Calculated properties

crystal & space group & system & method & remark & result \\
\hline
low-density non-crystalline InGaZnO4 (mass density 4.75 g/cm³) & - & Zn atom (with a share of the trapped electrons; neighbours O at 1.83 and 1.87 Å; nearest metal In at 2.59 Å; 2.25 Å from the defect) at an O vacancy (charge 0; the missing O was bonded to 2 In and 1 Zn; nearest metals In at 1.8 Å, Zn at 2.2 Å, In at 2.5 Å, Ga at 3.3 Å and In at 3.6 Å) & HSE06 ΔSCF on r2SCAN geometries & not checked against measurements; a learned potential made the glass; includes a lasting rearrangement of the glass & zinc 2p core-level binding energy minus its mean value in the film without defects -0.10 eV \\
amorphous 1:1:2 indium-gallium-zinc oxide & - & Zn atom (neighbours O at 1.89, 1.90 and 2.06 Å; H at 1.71 Å; nearest metal Zn at 3.08 Å; 1.71 Å from the defect) at an O vacancy holding one H (charge +1; as H on metal; the missing O was bonded to 2 In and 2 Zn; nearest metals Zn at 1.8 Å, In at 2.1 Å, In at 2.3 Å, Zn at 2.5 Å and In at 3.1 Å) & HSE06 ΔSCF on r2SCAN geometries & not checked against measurements; a learned potential made the glass; without the cell's charged background, about 0.2 eV higher per unit of positive charge & zinc 2p core-level binding energy minus its mean value in the film without defects 0.30 eV \\
non-crystalline In-Zn oxide of metal composition In:Zn = 1:3 & - & Zn atom (neighbours O at 1.93, 1.95, 1.97 and 2.16 Å; nearest metal Zn at 2.98 Å; 2.23 Å from the defect) at interstitial H (charge +1; as a hydroxyl; nearest metals Zn at 2.2 Å, Zn at 2.3 Å, In at 2.7 Å, In at 2.8 Å and Zn at 2.9 Å) & r2SCAN ΔSCF & not checked against measurements; a learned potential made the glass; without the cell's charged background, about 0.2 eV higher per unit of positive charge & zinc 2p core-level binding energy minus its mean value in the film without defects 0.12 eV \\
non-crystalline In-Zn oxide of metal composition In:Zn = 2:1 & - & Zn atom (neighbours O at 1.89, 1.97, 1.99 and 2.12 Å; nearest metal In at 3.10 Å), sample 2, generated by quenching, no defect introduced & r2SCAN ΔSCF & not checked against measurements; a learned potential made the glass & zinc 2p core-level binding energy minus its mean value in the film without defects -0.28 eV \\
non-crystalline Ga-Zn oxide of metal composition Ga:Zn = 1:5 & - & Zn atom (neighbours O at 1.91, 1.97, 2.00 and 2.13 Å; nearest metal Ga at 2.74 Å; 2.55 Å from the defect) at interstitial H (charge +1; as a hydroxyl; nearest metals Zn at 2.4 Å, Zn at 2.5 Å, Zn at 2.5 Å, Zn at 2.6 Å and Zn at 2.6 Å) & r2SCAN ΔSCF & not checked against measurements; a learned potential made the glass; without the cell's charged background, about 0.2 eV higher per unit of positive charge & zinc 2p core-level binding energy minus its mean value in the film without defects 0.32 eV \\
amorphous In-Ga-Zn oxide (In:Ga:Zn = 2:2:1) & - & Zn atom (neighbours O at 1.92, 1.93 and 2.05 Å; H at 1.64 Å; nearest metal In at 3.03 Å; 1.64 Å from the defect) at interstitial H (charge -1; as H on metal; nearest metals Zn at 1.6 Å, In at 1.9 Å, In at 3.0 Å, Zn at 3.3 Å and Zn at 3.3 Å) & HSE06 ΔSCF on r2SCAN geometries & not checked against measurements; a learned potential made the glass; usually not the lowest form at this charge; includes a lasting rearrangement of the glass; without the cell's charged background, about 0.2 eV higher per unit of positive charge & zinc 2p core-level binding energy minus its mean value in the film without defects -0.16 eV \\
amorphous 1:3:2 indium-gallium-zinc oxide & - & Zn atom (neighbours O at 1.90, 2.01, 2.08 and 2.20 Å; nearest metal Zn at 3.04 Å; 3.81 Å from the defect) at an O vacancy (charge +2; the missing O was bonded to 3 Ga; nearest metals Ga at 1.7 Å, Ga at 1.9 Å, Zn at 3.1 Å, Zn at 3.3 Å and Ga at 3.4 Å) & r2SCAN ΔSCF & not checked against measurements; a learned potential made the glass; includes a lasting rearrangement of the glass; without the cell's charged background, about 0.2 eV higher per unit of positive charge & zinc 2p core-level binding energy minus its mean value in the film without defects 0.61 eV \\
wurtzite zinc oxide & P63mc, #186 & Li_{Zn}–V_{O} pair, charge +1, atom: Zn with 3 O at 1.89 to 1.90 Å, 2.4 Å from the defect & PBEsol ΔSCF on r2SCAN geometries & such values missed their lab check, which had only other elements & Zn 2p binding energy shift with respect to the pristine bulk 1.28 eV \\
amorphous 3:1:1 indium-gallium-zinc oxide & - & Zn atom (neighbours O at 1.91, 1.92, 1.98 and 2.07 Å; nearest metal Zn at 2.98 Å), sample 1, generated by quenching, no defect introduced & HSE06 ΔSCF on r2SCAN geometries & not checked against measurements; a learned potential made the glass & zinc 2p core-level binding energy minus its mean value in the film without defects -0.15 eV \\
non-crystalline In-Zn oxide of metal composition In:Zn = 1:1 & - & Zn atom (neighbours O at 1.89, 1.90, 1.98 and 2.37 Å; nearest metal Zn at 2.81 Å; 2.37 Å from the defect) at interstitial H (charge +1; as a hydroxyl; nearest metals Zn at 2.4 Å, Zn at 2.6 Å, In at 2.6 Å, In at 2.8 Å and In at 3.0 Å) & HSE06 ΔSCF on r2SCAN geometries & not checked against measurements; a learned potential made the glass; without the cell's charged background, about 0.2 eV higher per unit of positive charge & zinc 2p core-level binding energy minus its mean value in the film without defects 0.54 eV \\
non-crystalline In-Zn oxide of metal composition In:Zn = 1:2 & - & Zn atom (neighbours O at 1.90, 1.91 and 1.95 Å; H at 1.85 Å; nearest metal In at 3.04 Å; 1.85 Å from the defect) at an O vacancy holding two H (charge +2; as one H on metal and a hydroxyl; the missing O was bonded to 2 In and 2 Zn; nearest metals Zn at 1.9 Å, In at 2.0 Å, In at 2.3 Å, Zn at 3.0 Å and Zn at 3.5 Å) & HSE06 ΔSCF on r2SCAN geometries & not checked against measurements; a learned potential made the glass; without the cell's charged background, about 0.2 eV higher per unit of positive charge & zinc 2p core-level binding energy minus its mean value in the film without defects 0.40 eV \\
amorphous 2:1:2 indium-gallium-zinc oxide & - & Zn atom (neighbours O at 1.98, 2.00 and 2.12 Å; H at 1.60 Å; nearest metal Ga at 2.85 Å; 1.6 Å from the defect) at an O vacancy holding one H (charge +1; as H on metal; the missing O was bonded to 2 In, 1 Ga and 1 Zn; nearest metals Zn at 1.9 Å, In at 2.2 Å, Ga at 2.4 Å, In at 2.6 Å and Zn at 3.1 Å) & LAK ΔSCF on r2SCAN geometries & not checked against measurements; a learned potential made the glass; without the cell's charged background, about 0.2 eV higher per unit of positive charge & zinc 2p core-level binding energy minus its mean value in the film without defects 0.65 eV \\